First-principles data

Ca2Rh4PdSb3 (P-4m2) by r2SCAN -> ħω_p (intraband, unscreened) 3.14 eV, minimum principal-axis bare plasma energy ħω_p,min 2.71 eV, lowest bulk plasmon energy 14.19 eV, −ε′/ε″ (633 nm) 0.29, percentage of solar radiation absorbed by an opaque slab 42 %, light transmittance τ_v of a 10 nm layer 32 %
tetragonal LaGa2Sn intermetallic (P4/mmm, No. 123) by r2SCAN -> volume 23.9 Å³/atom
tetragonal MoZn5Al8 intermetallic (I-4m2, No. 119) by r2SCAN -> unscreened plasma frequency 3.97 eV, root mean square (RMS) electron velocity on the Fermi surface 5.41 ×10⁵ m/s, λ × ρ_0 19.2 ×10⁻¹⁶ Ω m², ħω_p,min 3.46 eV, plasma frequency along the direction where it is highest 4.20 eV, ρ × λ (best axis) 17.2 ×10⁻¹⁶ Ω m²
tetragonal CaLa2Te4 (calcium lanthanum telluride) (I-42d, No. 122) by r²SCAN+rVV10 shifted to the HSE06 gap -> theoretical excess of the optical onset over the energy gap 0.23 eV, threshold energy for direct absorption of 10 per micrometer 2.44 eV, optical absorption coefficient for vertical transitions at a wavelength of 589 nm 1.4 per μm, η_max of an ideal 0.5 μm thick solar cell (direct transitions only) 19.7 %